First-principles data

Task: estimate the rSCAN result for a 2D slab of SnZnI4Br2.
Answer: electron affinity 5.17 eV

Q: What does GGA-PBEsol give for the (11-20) surface of GaAlSb2 (P3m1) (6.5 Å film)?
A: The mean distance to the nearest neighbour is 2.642 Å, the distance between the film's outermost nuclei is 4.846 Å and the shortest distance between two atoms is 2.618 Å.